Calculated properties

- cubic osmium monosilicide (space group Pm3̄m), nearest-neighbor Oᵢ–V_Si pair: PBEsol (remark: not checked against measurements) E_f − E_f(O_Si) 0.12 eV, relative formation energy of O (most stable site = 0) under extreme Os-rich conditions, at which a native defect forms at no energy cost 0.12 eV, relative formation energy of O (most stable site = 0) under extreme Si-rich conditions, at which a native defect forms at no energy cost 4.19 eV, formation energy above that of the most favorable O site, for chemical potentials at the middle of their allowed range 1.89 eV